LDA on r²SCAN+rVV10 geometries predicts that a freestanding Hf₀.₅Zr₀.₅O₂ membrane with (110) faces and 2 cation layers, derived from the tetragonal P42/nmc polymorph (indexed on a 3.6 × 3.6 × 5.2 Å cell, Hf and Zr in alternate planes, with 2 × (O replaced by 2 F) on each face per 26 Å² cell) (remark: not checked against measurements) has an energy of the uncleaved crystal above the bulk monoclinic phase (space group P21/c) of 84.7 meV per cation.